DFT results

## monoclinic ZrMoO5 (space group Pm), -1% equibiaxial strain in (010)
revPBE results
remark: doubtful: the k-points may have missed a band edge, or a crossing of bands
electron effective mass: 0.88 electron masses

## cubic calcium fluoride (space group Fm-3m), -0.5% equibiaxial strain in (111)
DFT (LDA) results
electron effective mass: 0.55 electron masses

## WMoS4 (space group P-6m2), -1.2% biaxial strain in the (0001) plane
PBE+D3(BJ) results
electron effective mass: 0.51 electron masses

## RbFeTe2 (space group C2/c), +1.5% biaxial strain in the (100) plane
DFT-PBE results
remark: doubtful
electron effective mass: 2.30 electron masses